When a neutral Cs vacancy in Cs2FeNiC6N6 (space group Fm-3m) (32-atom cell) is calculated with PBEsol, the net magnetic moment of the simulation cell (spin only) is 5 Bohr magnetons and the maximum local spin moment is 1.690 Bohr magnetons.
When the (010) surface of Sr3Cu2Ge3 (space group Cmcm) (11.4 Å film) is calculated with PBEsol, the surface formation energy is 0.76 J m⁻².
We ran r2SCAN on an I_Mo× center in Mo₃Se₃I (space group R3̄) (28-atom cell, from the pure elements) and found that its formation energy E_f is 4.63 eV.
We ran PBEsol on NdO₂ (neodymium dioxide) (space group C2/m) and found that its net spin moment is 1.00 Bohr magnetons per atom.
When Cu₂ScYO₂Te₂ (space group P4mm) is calculated with SCAN, the calculated energy gap is 0.69 eV.
When a 2D form of Co₂AsTe₂ is calculated with mBEEF, the DOS near EF (about ±0.4 eV) is 0.357 states/eV per atom.
When Zr2PdAl3 (space group R-3m) is calculated with LDA, the DOS near EF (about ±0.4 eV) is 0.867 states/eV per atom.
When the Al₄GaP₄As (1 0 0) surface (space group Imm2) (7.8 Å film) is calculated with PBEsol+D3(BJ), the electron affinity χ is 4.31 eV.
When a Cu_Au center in Ag₃Au₂La₃ (space group P31m) (1 in 6) is calculated with r2SCAN, the unit-cell parameter a is 7.565 Å, the c is 4.083 Å, the average nearest-neighbor distance at the 9-coordinate dopant site is 3.016 Å and the volumetric strain based on volume per atom is -0.926 %.
When the Zn₂CdMg₂Se₅ (1 0 0) surface (space group Imm2) (8.2 Å film) is calculated with HSE06, the mean nearest-neighbour (NN) spacing is 2.467 Å, the slab thickness d between the centres of the outermost atoms is 6.668 Å and the smallest interatomic separation is 2.393 Å.
When a V_Co× center (site 3 of 4) in Co₈NbTa₂Ti (space group Pmm2) (24-atom cell) is calculated with PBEsol, the DOS near EF (about ±0.4 eV) is 1.406 states/eV per atom, the degree of spin polarisation around EF is -2.27 %, the net magnetic moment of the simulation cell (spin only) is 1.172 Bohr magnetons and the maximum local spin moment is 0.171 Bohr magnetons.
We ran vdW-DF2 on Al₅Cr₂V₂ (space group Immm) (remark: doubtful: the cell and its end members may not have kept one structure) and found that its ΔH_mix relative to V₄Al₅ (I4/mmm) and Cr₄Al₅ (I4/mmm) is 1.976 meV per atom.
When the Cu₄Ca₃Sr (112̄0) surface (space group P3m1) (10.4 Å film) is calculated with r2SCAN (remark: doubtful), the DOS near EF (about ±0.2 eV) is 0.547 states/eV per atom.
We ran r2SCAN on the Co₃Rh (0001) surface (space group P6₃/mmc) (8.1 Å film) and found that its surface formation energy is 2.08 J m⁻².
When an Al_Sn center in SnRh₂Y (space group I4/mmm) (1 in 8) is calculated with HSE06, the DOS near EF (about ±0.4 eV) is 0.267 states/eV per atom.
We ran HSE06 on the (11-20) surface of CdBiSb (space group P3m1) (10.6 Å film) and found that its work function φ is 4.39 eV.